According to HSE06, a neutral antimony vacancy (V(Sb)) in a sheet of BiSbSeTe2 (20-atom supercell) (remark: doubtful) has a net spin moment of the cell of 0.500 μB.

At the PBEsol level, Ir3Co3Al2 (#187) shows a lattice constant a of 5.339 Å and a lattice constant c of 4.104 Å.

According to r²SCAN, a neutral tungsten vacancy (V(W)) in W2MoSi6 (#21) (36-atom simulation cell, with respect to the elemental phases) (remark: doubtful: it includes the strain energy of another functional's geometry) has a defect formation energy of 2.5 eV.

At the r²SCAN level, the (010) surface plane of Pt4GeSi (#12) (6.0 Å thick film) shows a density of states within about 0.2 eV of the Fermi level of 0.318 states/eV per atom.